Simulation summary

## YNbO4 (Imm2)
PBE results
density ρ: 3.065 g/cm³
average distance from each atom to its closest neighbor: 1.950 Å
lattice constant a: 4.034 Å
lattice constant b: 6.595 Å
c-axis lattice parameter: 10.01 Å
average of the 5 shortest interatomic distances from the Y site: 2.201 Å
experiment: YNbO4 (β-fergusonite, C2/c): density 5.57 g/cm³ (calculated from cell)

## Ga3Al2Sb4As (R3m)
PBE results
density ρ: 4.754 g/cm³
average distance from each atom to its closest neighbor: 2.627 Å
lattice constant a: 4.339 Å
c-axis lattice parameter: 53.03 Å
average of the 4 shortest interatomic distances from the Sb site: 2.675 Å

## Sn₃Zn₂S₅ (I4/mmm)
HSEsol results
calculated band gap: 0.00 eV

## AgCu4 (C2/m), +1% biaxial strain in the (100) plane
MACE-MPA-0 (machine-learned potential) results
mean atomic volume: 13.4 Å3/atom